r²SCAN+rVV10 run on Na2TaN2 in R-3m finished: ΔHf = -0.9 eV/atom
r2SCAN meta-GGA run on (11-20) phosphoryl nitride surface in R32 (remark: may be polar) finished: surface formation energy = 1.3 J/m²